Within PBE, Ga$_{6}$AsP$_{4}$N (space group P1) is found to have an As–neighbour distance averaged over the 4 closest atoms of 2.430 angstrom.
Within HSE06@PBE, a (1 0 0) slab of MgSiO$_{3}$ (space group C2/m) (12.6 Å film) is found to have a valence band maximum below the vacuum level of 9.1 eV.
When ZrAl3 (phase not stated) is measured, the work function is 3.31 eV (1400 K, approximate). Within PBEsol, a (1 0 0) slab of D023 ZrAl$_{3}$ (6.0 Å film) is found to have a vacuum work function of 4.3 eV.
Within r2SCAN, Mg$_{3}$Zn$_{2}$O$_{5}$ (space group R$\bar{3}$m) is found to have a calculated band gap of 3.4 eV.
Within r2SCAN, Bi-site Cd in Laves phase CsBi$_{2}$ (space group Fd$\bar{3}$m) (1 in 16) (remark: doubtful) is found to have a N(E) within ~0.4 eV of E$_{F}$ of 0.346 states/eV per atom.
N-site C (site 8 of 8) in SnGeSiN$_{4}$ (space group Pm) (12.5% C) was studied in vdW-DF-cx, where its calculated maximum gap around the Fermi energy equals 0.578 eV and its calculated ε(lowest unoccupied) − ε(highest occupied) equals 0.434 eV.
Within SevenNet-0 (machine-learned potential), Ti-site Nb in Hf$_{2}$Ti$_{2}$C$_{3}$N (space group R$\bar{3}$m) (1 in 8) is found to have a substitutional energy of 0.4 eV.
Within PBEsol+D3(BJ), Cd4TeS3 (space group P-43m) is found to have a V/N of 26 Å³ per atom.